According to PBEsol, the (110) facet of zinc-blende GeSi (9.8 Å film with H-terminated surfaces) has a slab thickness between the outermost non-H nuclei of 7.776 Å and a closest contact distance among atoms other than hydrogen of 2.382 Å.